DFT results

Calculations on Zn2TiO4 (Imma) with HSE06 yield a lowest optical phonon at the zone centre (negative if imaginary) of -27.83 cm⁻¹.
With r2SCAN+D3(BJ)-ATM, we obtain for the lanthanum zirconium bismuth oxide LaZrBiO₆ (P312, #149) a lowest optical phonon at the zone centre (negative if imaginary) of 78.33 cm⁻¹, a mean electronic relative permittivity of 4.444, a long-wavelength refractive index (mean over directions) of 2.108 and a birefringence (extraordinary less ordinary index) of -0.239.
With PET-OMat-S (machine-learned potential), we obtain for the mercury tin bismuth phosphide HgSnBiP (I2₁2₁2₁, #24) (fixed HgSnBiAs cell) a lowest optical phonon at the zone centre (negative if imaginary) of 22.86 cm⁻¹.
With GFN1-xTB (tight binding), we obtain for intermetallic AgCu₇ (P4/mmm, #123) a lowest optical phonon at the zone centre (negative if imaginary) of 41.67 cm⁻¹.